DFT results

r²SCAN gives a monoclinic Li<sub>3</sub>RuO<sub>4</sub>(010) slab (space group P2/c, No. 13) an ionization potential (IP) of 5.15 eV. r2SCAN, at 300 K with vibrations predicts that CaRh6B4 (space group P6/mmm) has a phonon-corrected volume V at 300 K from the r2SCAN meta-GGA of 13.93 A^3/atom. HSEsol gives cubic HgIn<sub>4</sub>Te<sub>3</sub> (space group P-43m, No. 215) a formation energy from the elements of -0.21 eV atom⁻¹. r²SCAN predicts that a tetragonal TlGaTe<sub>2</sub>(301) slab (space group I4/mcm, No. 140) has a surface energy of 0.23 J m-2.